Calculated properties

Within ωB97M-V/SMD//B3LYP-D4, the aqueous oxidation of the Si-As bond of SiF3-AsH2 (a cluster model of arsenic-doped silicon) by H2O2 (explicit solvation by 3 extra waters, 1 molar etchant, oxidation in more than one elementary step) (remark: this method missed its lab check) is found to have a gas-phase electronic term ΔE‡_gas of the Gibbs energy of activation at 25 °C of -13.1 kJ mol⁻¹, a continuum solvation correction ΔΔG_solv to the free-energy barrier at 25 °C of 28.1 kJ mol⁻¹, a ZPE part of the Gibbs barrier (25 °C) of 2.8 kJ mol⁻¹, a thermal enthalpy part of the Gibbs energy barrier at 25 °C of -2.0 kJ mol⁻¹ and a -TΔS term in the Gibbs free energy barrier at 25 °C of 57.1 kJ mol⁻¹.

Within rev-vdW-DF2//r2SCAN+rVV10, ZnEt2 adsorbed on bare amorphous Al2O3 (coverage 0.90 per nm², intact) (remark: not checked against measurements; one small patch, and a learned potential made the glass; at best metastable, as a reacted form is lower in r2SCAN+rVV10; a bond of the surface opens) is found to have an adsorption energy, negative when adsorption is favourable of -1.16 eV.

Within ωB97X-D3(BJ), the reactant complex of the gas-phase oxidative addition Ru(dmbd)(CO)2 + PH3 → RuH(dmbd)(PH2)(CO)2 (singlet; dmbd: 2,3-dimethylbutadiene) is found to have a distance between the P and H atoms whose bond is broken in the reaction of 1.41 Å, a MBO(P–H) for the bond broken during the reaction of 0.93, a distance between the Ru and P atoms that become bonded in the reaction of 2.27 Å, a Mayer bond order of the new Ru–P bond made by the reaction of 0.84, a distance between the Ru and H atoms that become bonded in the reaction of 3.15 Å and a Mayer bond order of the new Ru–H bond made by the reaction of 0.00.

Within DFT-r2SCAN, C on Ga's site at the As core of the Lomer edge dislocation in GaAs in F-43m (Burgers vector 1/2⟨110⟩, line along ⟨110⟩, glide plane (001), core structure: 5/7 ring, one defect per 16.0 Å of line) (remark: not checked against measurements; the crystal between the cell's cores is strongly sheared) is found to have a charge transition level ε(+1/0) in the bulk, relative to the VBM of 0.85 eV.

Within DFT-r2SCAN, an ordered alloy with Y substituting for 1 of 16 Mo atoms in Mo in Im3̄m (charge-neutral Mo₁₅Y cell with Pm-3m symmetry, uniaxial tensile loading along [100], all other stress components relaxed to zero) is found to have a lateral strain normal to both the tensile axis and [010] at 15% elongation of -4.1 % and a lateral strain normal to both the tensile axis and [010] at 17.5% elongation of -4.9 %.

Within rev-vdW-DF2//r2SCAN+rVV10, the reaction Si2H6(g) → SiH3* + SiH3* (dissociative adsorption; SiH3 goes to the In atom and SiH3 to the Sb atom) at two bonded surface atoms (bare In and bare Sb) on clean InSb (110) (1.80 nm² supercell) (remark: not checked against measurements) is found to have an E_ads before reaction (negative = bound) of -0.45 eV and a ΔE_rxn from the separated reactants to the product of -0.55 eV.

Within transition-state theory on PBEsol with r2SCAN+rVV10's prefactor, an isolated Fe atom adsorbed at the B-type ledge of Ir(111) (triangular microfacet geometry) (remark: the same calculation in r2SCAN+rVV10 missed its lab check on barriers) is found to have an on-terrace surface-diffusion hopping rate per path at 25 °C of 6e+07 s⁻¹, an on-terrace surface-diffusion hopping rate per path at 100 °C of 5.2e+08 s⁻¹, an on-terrace surface-diffusion hopping rate per path at 250 °C of 6.2e+09 s⁻¹ and an on-terrace surface-diffusion hopping rate per path at 400 °C of 2.5e+10 s⁻¹.

Within HSE06 on r2SCAN+rVV10 geometries, the polar Pca2₁ phase of ZrO₂ with 3.12 cat.% Ge and 3.12 cat.% Sn (zero stress, one Zr₃₀GeSnO₆₄ SQS supercell, coherent switching, oxygen moving across the cation planes, Pbcm pathway) (remark: not checked against measurements) is found to have a barrier height for polarization switching of 173.2 meV per formula unit.

Within DFT-PBEsol, randomly distributed substitutional Pd on Ru sites in Ru in P6₃/mmc (N_defects/N_sites = 12.0/100) is found to have a density of states at the Fermi level of 0.84 states/(eV atom).

Within r2SCAN+rVV10, the etch reaction CaO(s) + 2 HCl(g) + pyridine(g) → CaCl2(py)(g) + H2O(g) (py = pyridine) of bulk CaO in Fm-3m is found to have an overall reaction energy per atom removed of -0.33 eV.

Within r2SCAN+rVV10, MeOH adsorbed on GaN(0001), with three F for every four top Ga atoms (coverage 0.95 per nm², intact) (remark: not checked against measurements; the slab has an unscreened polarization field; a bond of the surface opens) is found to have an adsorption energy, negative when adsorption is favourable of -1.98 eV.

An unsupported (0001) film with a thickness of 0.52 nm, made of Al₃Pt₂ in P3̄m1 (5 atomic layers thick, terminated on each side by Al 0.97 Å above the next Pt plane before relaxation, current in the [112̄0] direction at 300 K) was studied in DFT-r2SCAN (remark: not checked against measurements), where its ballistic conductance per unit width for a Fermi level shift of -0.2 eV equals 4.15 G₀/nm, its ballistic conductance per unit width for a Fermi level shift of -0.1 eV equals 4.95 G₀/nm, its ballistic conductance per unit width for a Fermi level shift of +0.1 eV equals 3.30 G₀/nm and its ballistic conductance per unit width for a Fermi level shift of +0.2 eV equals 2.65 G₀/nm.

Within HISS, the near-interfacial S_Si defect with H incorporated in Si₄O₅N₂-on-Si(001) (d_int = 2.9 Å (in Si, from interface #1)) (remark: one site in one model; shallow levels aren't counted) is found to have an equilibrium charge state at EF = E_VBM of Si of 1 e and an equilibrium charge state at EF = EC in Si of 0.00 e.

orthorhombic antipolar Hf₀.₅Zr₀.₅O₂ (space group No. 61, Pbca) containing gallium on 12.5% of its cation sites and charge-balancing oxygen vacancies on 3.12% of its O sites (εxx = εyy = +2% referred to the polar phase's (111) plane, this phase's own lowest-energy orientation, one SQS realization, Hf₁₄Zr₁₄Ga₄O₆₂) was studied in DFT-r2SCAN (remark: not checked against measurements), where its theoretical energy gap (counting any defect levels) equals 4.26 eV.

Within r2SCAN+rVV10, S₂W in P6₃/mmc (2H, uniaxial tensile stress along [0001]) is found to have an interatomic distance of the most elongated W-S neighbor pair at 10% strain in tension of 2.408 Å and an interatomic distance of the most elongated W-S neighbor pair at 12.5% strain in tension of 2.407 Å.

Within DFT-r2SCAN, an In atom (bonded to 5 O at 2.07 to 2.20 Å) in amorphous 3:1:1 indium-gallium-zinc oxide (defect-free, melt-quenched sample 6) (remark: such values missed their lab check, which had only other elements; a learned potential made the glass) is found to have a C_Q (e²qQ/h) of ¹¹⁵In of 220 MHz and a quadrupolar asymmetry parameter ηQ of 0.11.